DFT results

NaAlAs2O7 (space group P21/c); r2SCAN shifted to the HSE06 gap; refractive index at 589 nm for light polarized at 6° to a 1.72; nb(589 nm) 1.73; principal refractive index at 589 nm (axis nearly normal to the ab plane) 1.73
Ba2MgAl2Sb4 (space group C2/m); r2SCAN+rVV10 shifted to the HSE06 gap; principal refractive index at 589 nm (axis inclined 42° to c) 3.89; nb(589 nm) 3.84; refractive index at 589 nm for light polarized at 22° to a 4.18
Sn(SeO3)2 (space group P21/c); r2SCAN shifted to the HSE06 gap; principal refractive index at 589 nm (axis inclined 8° to c) 1.77; nb(589 nm) 1.91; refractive index at 589 nm nearly parallel to a* 1.92
Rb5CuSb2 (space group R-3m); r2SCAN+rVV10 shifted to the HSE06 gap; no(589 nm) 2.95; nc(589 nm) 3.86
AgWCl6 (space group P-1); r2SCAN+U+rVV10 shifted to the HSE06 gap; principal refractive index at 589 nm (axis inclined 37° to c) 2.34; principal refractive index at 589 nm (axis inclined 53° to c) 2.47; refractive index at 589 nm for light polarized at 37° to a 2.70
Cs2Na2NpSe4 (space group C2/m); r2SCAN+rVV10 shifted to the HSE06 gap; principal refractive index at 589 nm (axis inclined 5° to c) 2.15; refractive index at 589 nm nearly parallel to a* 2.32; nb(589 nm) 2.38
NiFeNbO4F2 (space group Pm); r2SCAN+U shifted to the HSE06 gap; principal refractive index at 589 nm (axis inclined 39° to c) 2.05; refractive index at 589 nm for light polarized at 39° to a 2.24; nb(589 nm) 2.27
Rb3FeBr5 (space group Ibam); r2SCAN+U+rVV10 shifted to the HSE06 gap; na(589 nm) 1.75; nb(589 nm) 1.74; nc(589 nm) 1.76
C4H2N3S2 (space group P-1); r2SCAN+rVV10 shifted to the HSE06 gap; principal refractive index at 589 nm (10° from b) 1.12; refractive index at 589 nm nearly parallel to a* 0.04; principal refractive index at 589 nm (axis inclined 17° to c) 2.48
BaSrBi2O6 (space group P21); r2SCAN shifted to the HSE06 gap; refractive index at 589 nm for light polarized at 17° to a 4.08; principal refractive index at 589 nm (axis inclined 16° to c) 4.55; nb(589 nm) 4.76
C14H14ClN3O (space group P-1); r2SCAN+rVV10 shifted to the HSE06 gap; refractive index at 589 nm for light polarized at 43° to a 1.69; principal refractive index at 589 nm (23° from b) 1.80; principal refractive index at 589 nm (axis inclined 34° to c) 2.01
C3H5LiO4 (space group P21/c); r2SCAN+rVV10 shifted to the HSE06 gap; principal refractive index at 589 nm (axis inclined 33° to c) 1.49; nb(589 nm) 1.55; refractive index at 589 nm for light polarized at 49° to a 1.57